| formula | space group | system | method | remark | result |
|---|---|---|---|---|---|
| LaCoNiP2 | #119 | (100) surface, t_film = 3.8 Å | r2SCAN | - | N(E) within ~0.2 eV of E_F 0.355 states/eV per atom; maximum local spin moment 0.000 μ_B |
| Ta2AgAl3 | #194 | (10-10) surface, t_film = 4.5 Å | HSE06 | - | N(E) within ~0.2 eV of E_F 0.702 states/eV per atom |
| Ga8Al3 | C2/m | (100) surface, 4.3 Å film | TM | doubtful | N(E) within ~0.2 eV of E_F 0.474 states/eV per atom |
| CaRuAsF | P4/nmm | - | AM05 | - | N(E) within ~0.2 eV of E_F 0.242 states/eV per atom |
| RhPd | #156 | - | rMGGAC | - | N(E) within ~0.2 eV of E_F 1.661 states/eV per atom; ⟨v_F⟩ 2.749 10⁵ m/s |
| VGe2 | #180 | - | BEEF-vdW | - | N(E) within ~0.2 eV of E_F 0.642 states/eV per atom |
| WMo2Ge6 | #71 | (010) surface, t_film = 4.1 Å | r²SCAN+SOC | - | N(E) within ~0.2 eV of E_F 1.068 states/eV per atom |
| CoPtCu4 | #164 | - | PBEsol | - | N(E) within ~0.2 eV of E_F 0.586 states/eV per atom; spin polarisation in the vicinity of the Fermi level -43.11 %; maximum local spin moment 1.595 μ_B |